Computed values

We ran r2SCAN meta-GGA on H at the (11-21)[1-100] symmetric tilt grain boundary of hcp Ru (A = 0.84 nm² per solute) (remark: not checked against measurements; the host has moments that may be an artifact) and found that its ΔE$_{seg}$,FS from interstitial bulk Ru, minimum-energy site on either fracture surface, negative if bound is -0.99 eV.